{"compound": "TlCdRhCl6", "space_group": "P312, trigonal", "system": "-0.5% (10-10) biaxial strain", "method": "r2SCAN", "frequency of the lowest Γ-point optical mode (negative values denote imaginary frequencies) [cm^-1]": 31.54}
{"compound": "Zr4Hf3TiGe4", "space_group": "I-42m, tetragonal", "method": "r2SCAN+SOC", "volume per atom [A^3/atom]": 19.5}
{"compound": "LaAu2Pt3", "space_group": "Cmmm, orthorhombic", "method": "HSEsol", "volume per atom [A^3/atom]": 19.1}
{"compound": "Ca8AgAu3", "space_group": "P422", "method": "PBEsol", "remark": "without LO-TO splitting", "ω_max(Γ) [cm^-1]": 190}
{"compound": "AlAgSeS", "space_group": "P3m1", "method": "LDA", "heat of formation [eV per atom]": -0.67}
{"compound": "HfTaB4", "space_group": "P6/mmm, hexagonal", "method": "revTPSS", "N(E) within ~0.2 eV of E_F [states/eV per atom]": 0.210}
{"compound": "ordered Si0.125Ge0.875", "space_group": "P3m1, trigonal", "method": "HSE06", "theoretical minimum direct band gap [eV]": 0.691}
{"compound": "TiTaNbRh", "space_group": "F-43m", "method": "HSE06", "remark": "doubtful", "average electron speed at the Fermi level [10⁵ m/s]": 3.283}